TaMo2ReS8 in Pmm2, +2% biaxial strain in the (010) plane | PBE+D3(BJ) | computed band gap Eg: 0.50 eV
TiSiO4 in Cmmm, orthorhombic | MS2 | electron effective mass m*: 0.86 m_e
CuPdCo in P-3m1, trigonal, +0.75% isotropic strain within the (0001) plane | LAK | D(E) averaged from about 0.2 eV below to about 0.2 eV above EF: 0.664 states/eV per atom | electron spin polarization in an energy window around EF: -58.70 % | maximum local spin moment: 2.106 Bohr magnetons
PtSnS2Se2, ultrathin sheet | GLLB-SC | directional harmonic mean hole mass ⟨1/mh*⟩⁻¹: 0.462 m_e
ordered AlP0.5As0.5 in P2_13, cubic | HSEsol | computed lowest direct bandgap: 1.298 eV
rock salt BiLu, +0.8% [111] uniaxial strain | DFT-PBEsol | D(E) averaged from about 0.2 eV below to about 0.2 eV above EF: 0.152 states/eV per atom | mean carrier speed at the Fermi energy: 7.590 10⁵ m/s | E(ε) − E(0): 0.340 meV per atom | uniaxial tensile stress (negative in compression): 0.503 GPa
zinc-blende InSb in F-43m, at 8 GPa | B3LYP | computed band gap Eg: 1.29 eV; vs experiment: InSb (zincblende, F-43m) at ambient pressure: band gap 0.18 eV (298 K)
ZnCa5O6 in P-6m2, hexagonal, +3% isotropic strain within the (0001) plane | PET-OMat-S (machine-learned potential) | average volume per atom: 16.7 A^3/atom
NbCrS4 in Cmmm, orthorhombic, NSP calculation | revPBE | D(E) averaged from about 0.4 eV below to about 0.4 eV above EF: 0.929 states/eV per atom | energy difference ΔE relative to the ferromagnetically initialised solution: 696.7 meV per Cr atom
Na3AsSe3 in P2_13, cubic | DFT-PBEsol | average volume per atom: 24.4 A^3/atom
HgTe in P6_3/mmc, hexagonal | PBE+D3 | mean carrier speed at the Fermi energy: 2.579 10⁵ m/s
CdPbS2O6 in Pm, monoclinic, +3% [001] uniaxial strain | DFT-PBE | computed lowest direct bandgap: 3.260 eV